Formula, Space group, Theory, Remark, Result
ZnTiN2, Pmc21, r2SCAN meta-GGA, -, average volume per atom 11.9 Å³ per atom
Cu4 O4 Sn1, "Immm, orthorhombic", r2SCAN+rVV10, -, formation energy per atom -0.89 eV per atom
InOsO4, I41md, HSE06 hybrid DFT, -, calculated minimum direct band gap 1.68 eV
Ge1 Mn2 O6 W1, "P2_1/c, monoclinic", r2SCAN+U, -, calculated minimum direct band gap 1.83 eV
Ba2 O6 Ru1, "Cm, monoclinic", r2SCAN meta-GGA, -, mass per unit volume 5.76 g cm⁻³; ΔE vs. competing phases 4 meV atom⁻¹; energy of cohesion 4.98 eV per atom; total DOS at the Fermi energy 0.34 per eV per atom
As2 Fe1 Sc1, "P3m1, trigonal", r2SCAN meta-GGA, -, magnetic moment per atom 0.00 μB/atom
Bi1 Sc1 Te3, "Fddd, orthorhombic", r2SCAN+rVV10, -, mass per unit volume 6.26 g cm⁻³; ΔE vs. competing phases 39 meV atom⁻¹; energy of cohesion 3.67 eV per atom
In1 Mg1 N3 Zr1, "P4mm, tetragonal", r2SCAN meta-GGA, -, formation energy per atom -0.81 eV per atom
In2 Ir1, "Fm-3m, cubic", r2SCAN meta-GGA, -, mass per unit volume 10.93 g cm⁻³; ΔE vs. competing phases -18 meV atom⁻¹; total DOS at the Fermi energy 0.49 per eV per atom
Cu2 Ge2 Zn1, "P3m1, trigonal", r2SCAN meta-GGA, -, magnetic moment per atom 0.00 μB/atom
BrF5, P21/c, r2SCAN+rVV10, -, B_0 14 GPa
Fe1 Li1 Se2, "P3m1, trigonal", r2SCANh, -, magnetic moment per atom 0.00 μB/atom
Ni4 O8 Pb1, "P-1, triclinic", HSE06 hybrid DFT, the magnetic order is undecided, magnetic moment per atom 0.00 μB/atom
Er1 La3 O17 Sm2 Th5, "R3m, rhombohedral", r2SCAN0, -, formation energy per atom -3.84 eV per atom
Na2MgMoO4, Pmn21, r2SCAN+U, -, rigidity modulus 41 GPa; E 105 GPa
C1 Fe4 Mn4, "I4/mmm, tetragonal", r2SCAN meta-GGA, -, rigidity modulus 77.1 GPa; E 201 GPa
NaTaWN4, Pnma, r2SCAN meta-GGA, -, formation energy per atom -0.85 eV per atom
Pa5 S1 Se4, "R-3m, rhombohedral", r2SCAN meta-GGA, -, average volume per atom 23.6 Å³ per atom
B1 Be4 Li1 N4, "Pmmn, orthorhombic", "diffusion Monte Carlo on cohesion (with LDA's fixed nodes, against r2SCAN)", -, ΔE_coh (DMC − DFT) -0.14 eV per atom
La2NiInO6, P21/c, r2SCAN+U, -, formation energy per atom -2.65 eV per atom
Pb3 Rb4 Sn1, "I-4, tetragonal", r2SCAN+rVV10, -, formation energy per atom -0.36 eV per atom
Al1 In1 Nb1 Te5, "P2_1, monoclinic", r2SCAN+rVV10, the magnetic order is undecided, highest magnetic moment on any atom 0.70 μ_B; volume magnetization μ_0M 0.04 T; FM stabilisation energy against the most favourable competing order 0.0 meV per magnetic atom
Al2 In1 Mn1, "P4/nmm, tetragonal", r2SCAN meta-GGA, the magnetic order is undecided, magnetic moment per atom 0.06 μB/atom
Ba2 Sb2 Te3, "R-3m, rhombohedral", r2SCAN+rVV10, -, average volume per atom 43.2 Å³ per atom